Computed values

YCo4Al8 in I4/mmm, tetragonal by DFT (r2SCAN) -> average interband dielectric loss factor ε″ over the 800–2500 nm band 44
Hf6RuGa2 in P-62m, hexagonal by DFT (r2SCAN) -> average interband dielectric loss factor ε″ over the 800–2500 nm band 36
SmAg2Si2 in I4/mmm, tetragonal by DFT (r2SCAN) -> average interband dielectric loss factor ε″ over the 800–2500 nm band 26
Sc4SbTeSe2 in P2/m, monoclinic by DFT (r2SCAN) -> average interband dielectric loss factor ε″ over the 800–2500 nm band 15